DFT results

formula	system	theory	remark	result
hydroxylated HfO2 (monoclinic) (001), 7.6 bridging OH/nm^2	reaction O-H* + O-HfCl3* → (O)2HfCl2* + HCl (later ligand exchange; following O-H* + HfCl4 → O-HfCl3* + HCl; the grafted Hf is bonded to two O and one OH of the surface; one surface proton has also moved), 1.06 nm² cell	ωB97M-V//r2SCAN+rVV10	r2SCAN+rVV10 missed its lab check on barriers; may be largely strain; the saddle may be that of another motion	ΔE‡ 1.57 eV; barrier for the back reaction out of an intermediate 0.75 eV; E_a,overall incl. desorption (largest energy increase from any state to a later one) 1.99 eV
Si(100)-2×1:H, with a single H on every dimer atom	reaction Si-H* + MoCp2H2 → Si-MoH(C5H5)2* + H2 (MoCp2H2 = bis(cyclopentadienyl)dihydridomolybdenum), 1.18 nm² cell	r2SCAN+rVV10	this method missed its lab check on barriers	activation energy E_a referenced to the adsorbed state 1.68 eV; apparent barrier (transition state vs. separated reactants) 1.19 eV
amorphous Si3N4 with 4.3 NH2 and 4.3 NH per nm², carrying the product of N-H* + MoO2Br2 → N-MoO2Br* + HBr	reaction MoO2Br* + H2 → MoHO2* + HBr, 1.16 nm² cell	ωB97M-V//r2SCAN+rVV10	not checked against measurements; its edge-sharing tetrahedra may be unusually reactive; one patch of a glass that a learned potential made; the precursor's own reaction is doubtful; the slab has a lower form	activation energy E_a referenced to the adsorbed state 1.14 eV; apparent barrier (transition state vs. separated reactants) 1.02 eV; reaction energy to the fully separated products, referenced to the separated reactants 1.26 eV
SiO2(101) surface in the α-cristobalite phase with a silanol number of 4.9 OH/nm² (single silanols)	etch step (*CH2)(*O)2SiF + H2O(g) → (*CH2)(*O)SiF(OH) + *OH (H2O breaking the Si-O back bond; CH2 in place of one of the site's O neighbours), 1.63 nm² cell	HSE06-D3(BJ)//r2SCAN+rVV10 with a CCSD(T) cluster correction	r2SCAN+rVV10 missed its lab check on barriers; a higher saddle may lie on the way	forward barrier from the adsorbed state 1.90 eV; E(TS) − E(separated reactants) 1.29 eV; reverse barrier 1.24 eV
otherwise H-terminated Si(001)-(2×1)	reaction Ge2H6(g) → GeH3* + GeH3* (dissociative adsorption; GeH3 goes to the Ge atom and GeH3 to the Si atom) at neighbouring atoms of two dimers in one row (bare Si and bare Ge), 2.36 nm² cell	HSE06-D3(BJ)//r2SCAN+rVV10	r2SCAN+rVV10 missed its lab check on barriers	E_a (relative to the adsorbed state) 0.59 eV; apparent activation energy (TS relative to the separated reactants) -0.13 eV; reverse barrier 2.70 eV
hydroxylated ZrO2(-111) in the monoclinic phase, with 4.5 bridging OH/nm²	reaction butanal → C4H7O* + H* (as an enolate), 1.33 nm² cell	rev-vdW-DF2//r2SCAN+rVV10	r2SCAN+rVV10 missed its lab check on barriers; includes a rearrangement of the surface	activation energy E_a referenced to the adsorbed state 0.55 eV